DFT-PBEsol gives cubic Mn (Fm-3m) a B_0 of 311 GPa. As measured, Mn (α, I-43m) has a bulk modulus of 120 GPa.
PBE+D3(BJ) predicts that monoclinic Al3Se2S (Cm) has a theoretical density of 3.183 g/cm³, an average nearest-neighbor distance of 2.382 Å, a unit-cell parameter a of 19.04 Å, a length of lattice vector b of 3.670 Å, a lattice constant c of 9.156 Å and a cell angle beta (conventional cell) of 117.9 °.
DFT-PBE gives rhombohedral Co3Ag3Sn2 (R3m) (non-spin-polarized) an electronic density of states near the Fermi level (within about 0.2 eV) of 1.244 states/eV per atom and an energy difference ΔE relative to the calculation started from ferromagnetic (FM) order of 131.3 meV per Co atom.
DFT-PBE predicts that L10 NiZn (P4/mmm) (-2.4% biaxial strain in the (001) plane) has an ε_zz (z normal to the (001) plane) of 3.624 %.